When a Ti₃Pd₂AuBN₂(001) slab (space group P2/m, No. 10) is calculated with r2SCAN, the ΔE_F* (r2SCAN) is 0.09 eV.
We ran r2SCAN on a Pd₃Cu₂(105) slab (space group P4/mmm, No. 123) and found that its ΔE_F* (r2SCAN) is -0.08 eV.